HISS predicts that AlAs (aluminum arsenide) has a calculated bandgap energy Eg from HISS of 2.39 eV and a calculated difference between the lowest direct and fundamental band gaps (E_dir − Eg) in HISS of 0.96 eV. Experimentally, it has a band gap of 2.15 eV (zincblende, 300 K, indirect, excitonic gap, photoluminescence).
the study of adsorption in BEEF-vdW (on RPBE's structures) predicts that the (112) surface of Cu4O3 [I41/amd] has a BEEF-vdW ensemble uncertainty in the O adsorption energy of 0.28 eV, a Bayesian error estimate for the OH adsorption energy (BEEF-vdW) of 0.22 eV and a BEEF-vdW error estimate for the adsorption energy of O relative to that of OH of 0.16 eV.
r²SCAN+U gives FePO4·H2O [C2/c] a mean atomic volume of 10 A^3/atom.
r²SCAN+U gives CaGeVO4 [Pnma] a theoretical density of 4.11 g/cc and a decomposition energy (negative if stable) of 103 meV per atom.
DFT-r2SCAN gives NpTaO4 (neptunium tantalum oxide) [C2/c] a mean atomic volume of 13 A^3/atom.
DFT-PBEsol gives Hf2Zr8ZnSb5 (hafnium zirconium zinc antimonide) [I422] (face: (0 0 1)) a proportion of the equilibrium crystal habit covered by {001} faces of 1.6 %.
the study of a defect in HSE06 (with r²SCAN+rVV10's lattice and size correction) predicts that a cobalt substitutional on magnesium (CoMg) in Mg4Se3S [R3m] has a HSE06 defect acceptor level above the VBM of 3.40 eV and a HSE06 trap depth of the deepest defect level, relative to the nearest band edge of 0.28 eV.
the study of adsorption in HSE06 (starting from r²SCAN's structures) gives the (100) surface plane of NaBiCl4 (sodium bismuth chloride) [P2/c] (slab: large) an energy of adsorption of N2 from the Heyd–Scuseria–Ernzerhof (HSE06) functional of -0.01 eV.
DFT-r2SCAN gives DyMn2Ge2 (dysprosium manganese germanide) [I4/mmm] a theoretical density of 7.70 g/cc, a decomposition energy (negative if stable) of -72 meV per atom and a density of states at the Fermi level of 0.49 per eV per atom.
DFT-PBEsol predicts that η-carbide-type Zr3Zn3O has a formation energy per atom of -1.0 eV atom⁻¹.
DFT-HSE06 predicts that Rb3SrNb4(PO4)8 [C2/m] has a calculated energy band gap of 0.0 eV.
DFT-r2SCAN gives Ba2CuO2I [P21/m] a formation energy per atom of -2.2 eV atom⁻¹.
DFT-r2SCAN gives the (11-23) surface of Ta5Mo4Fe [R-3m] a work function of 4.2 eV.
DFT-r2SCAN predicts that the (-121) surface of Ni3Pt2 [P-1] has a work function of 5.1 eV.
r²SCAN+rVV10 predicts that intermetallic RhPd5 [P-3m1] has a theoretical density of 12.02 g/cc, a decomposition energy (negative if stable) of 25 meV per atom, an E_coh of 4.65 eV atom⁻¹ and a density of states at the Fermi level of 1.22 per eV per atom.
r²SCAN+rVV10 gives chalcopyrite AgInTe2 (spin polarisation off) a theoretical density of 5.92 g/cc and an E_coh of 3.01 eV atom⁻¹. Experimentally, AgInTe2 (I-42d) has a cohesive energy of 2.68 eV per atom (heat of atomization). Experimentally, AgInTe2 (chalcopyrite, I-42d) has a density of 6.12 g/cm³ (X-ray).
DFT-r2SCAN gives the (101) intermetallic BaZnIn surface [Pnma] an E_surf of 0.4 J/m2.
r²SCAN+rVV10 gives intermetallic Ti2VIn [Cmcm] (remark: the magnetic order is undecided) a maximum local magnetic moment of 1.87 μ_B, a μ_0M_s of 0.00 T, an unsigned degree of spin polarisation at EF of 0.00 % and a FM stabilisation energy against the most favourable competing order of -2 meV per magnetic atom.
DFT-r2SCAN predicts that the (10-2) surface plane of NiPd3Si4 (nickel palladium silicide) [P21/m] (spin polarisation off) has a work function of 4.8 eV.
DFT-r2SCAN gives the (0001) intermetallic Ca2RhZn6 surface [R-3m] a work function of 2.7 eV.
rev-vdW-DF2 predicts that CdI2-type MgI2 [P-3m1] has a calculated energy band gap of 3.4 eV.
DFT-r2SCAN gives TaMoTe4 (tantalum molybdenum telluride) [Pmn21] an exfoliation energy (E_exf) of 7.8 meV/Å².
DFT-r2SCAN gives CaFe31 [Fm-3m] a shear modulus of 52 GPa and an elastic modulus (E) of 142 GPa.
a search for hops corrected in HSE06 (with a learned potential, which alone relaxed some or all structures) gives Tb3Fe5O12 [Ia-3d] a 3D migration barrier of interstitial H (HSE06) of 0.508 eV.
r²SCAN+rVV10 predicts that the (11-1) SiC6P2H18Cl4 surface [P21/c] has an E_surf of 0.1 J/m2.
a search for hops corrected in HSE06 (with a learned potential, which alone relaxed some or all structures) predicts that double perovskite Ba2MnMoO6 [Fm-3m] (ion: H, by: interstitial, directions: 3) has a 3D migration barrier of interstitial H (HSE06) of 0.606 eV.
r²SCAN+rVV10 gives FeIrBr6 (iron iridium bromide) [P-31c] an interlayer sliding barrier of 1.65 meV/Å² and a sliding energy barrier (higher value if there are two interlayer gaps) of 1.65 meV/Å².
DFT-r2SCAN gives intermetallic MnCoAl2 [P4/mmm] a mean atomic volume of 12 A^3/atom.
DFT-r2SCAN gives Sc5C2N2 [R-3m] (spin polarisation off) a mean atomic volume of 14 A^3/atom.
HSE06+D3 predicts that chalcopyrite LiInSe2 [I-42d] has a mean atomic volume of 25 A^3/atom.
r²SCAN+rVV10 predicts that the (100) Tl2CdGeTe4 surface [I-42m] has an E_surf of 0.3 J/m2.
DFT-r2SCAN gives intermetallic Ca3Pd6Bi5 [Pmmn] a net magnetic moment μ of 0.0 μ_B/atom.